Calculated properties

We ran rev-vdW-DF2 on CCCH2CH2CH(O)CO adsorbed on the Ir (100) facet and found that its shortest adsorbate-to-substrate C–Ir bond distance is 2.01 Å, its shortest adsorbate-to-substrate O–Ir bond distance is 2.08 Å, its longest C-C bond length in the adsorbate is 1.57 Å and its max. C-O bond length (adsorbate) is 1.42 Å.